Calculated properties

formula & space group & system & theory & remark & total energy minus that of the C2 configuration in which 75% of pairs are unlike [meV/atom] \\
\hline
ordered Ge0.5Si0.5O2 & C2 & C2 configuration, 12% heteroatomic pairs & r2SCAN & doubtful: it includes the strain energy of another functional's geometry & -13.91 \\